DFT results

Compound; Symmetry; System; Theory; Remark; Ionization potential [eV]
Ca2PbBr6; -; 2D sheet; GAM; -; 6.93
Pt3SeS5; No. 8; 2D sheet, 1 layer; rev-vdW-DF2; doubtful; 6.13
BaSrCdPBi; Cmc21; (110) surface, 13.3 Å film; HSE06 hybrid DFT; -; 2.94
inverse perovskite Ba3SiO; -; (001) face, 3.7 Å film; HISS; -; 2.16
MgGa2Te4; No. 121; (101) face, 16.1 Å film; OFR2; -; 5.39
BaCdAsF; P4/nmm; (100) surface, 8.8 Å film; DFT-LDA; -; 3.78
CaZnAsH; No. 166; (11-20) face, 10.2 Å film; DFT (PBEsol); -; 4.04
In2GaAlTe4; No. 121; (100) face, 12.4 Å film; HSE06 hybrid DFT; -; 5.43